Computed values

According to PBEsol ΔSCF on r²SCAN+rVV10 geometries, a surface Ta atom (bonded to 5 N, and to S of the adsorbate; 0.6 Å below the adsorbate-free surface's top heavy atom) beside intact adsorbed BuSH on clean, distorted cubic TaN(100) surface (coverage 0.65 per nm²) (remark: its lab check passed, but had no case like this; the thin slab distorts; the surface is metastable, as it has a lower form; the slab is probably too thin, so it may be 0.4 eV off) has a tantalum 4f7/2 core-electron binding energy shift (ΔCEBE) from the same level in the substrate of -0.22 eV.